Compound	Functional	Energy released on binding H2O [kJ mol⁻¹]	Energy released on binding CH3CN [kJ mol⁻¹]	Mass per unit volume [g/cc]	Pore limiting diameter [Å]
Zr in CHA-type silica with 1 Ge	r²SCAN-D4	89.9	109	1.72	3.5